Within HSE06+D3, Ag$_2$CdSiTe$_4$ (space group I-42m, tetragonal) is found to have a calculated smallest direct band-gap energy E$_g$,dir of 1.24 eV, a calculated band gap with SOC of 1.01 eV, a ρ$_{calc}$ of 6.01 g cm⁻³ and a formation energy with respect to competing phases of 18 meV per atom.

Sc2Co3Al (space group R-3m) was studied in r²SCAN+rVV10, where its ΔE$_f$ equals -0.4 eV atom⁻¹.